Within PBEsol, Ti3TaCu3 in R3m is found to have a volume of 14.8 Å³/atom. SrBaNH in #8 ((010) biaxial strain, ε = +2%) was studied in PBEsol, where its volume equals 21.0 Å³/atom.